crystal & symmetry & case & method & result \\
\hline
BiSnIn$_{2}$Ag & P3m1 & - & LDA & D(E) averaged from about 0.2 eV below to about 0.2 eV above E$_{F}$ 0.488 states/eV per atom \\
AlLa$_{2}$Te & P4/mmm & at the lattice parameters of La$_{2}$GaTe & LDA & D(E) averaged from about 0.2 eV below to about 0.2 eV above E$_{F}$ 0.757 states/eV per atom; Fermi-surface average of v$_{F}$ 3.210 10⁵ m/s \\
In$_{3}$ZnBa & I-4m2 & - & LDA & D(E) averaged from about 0.2 eV below to about 0.2 eV above E$_{F}$ 0.371 states/eV per atom \\
SnNbHf$_{2}$ & P4/mmm & - & PBEsol & D(E) averaged from about 0.2 eV below to about 0.2 eV above E$_{F}$ 0.682 states/eV per atom; Fermi-surface average of v$_{F}$ 3.923 10⁵ m/s; isotropic shear modulus μ (Hill approximation) 54.80 GPa; Young's modulus (Voigt–Reuss–Hill average) 143.9 GPa; elastic constant C$_{11}$ 174.0 GPa; elastic constant C$_{12}$ 121.8 GPa \\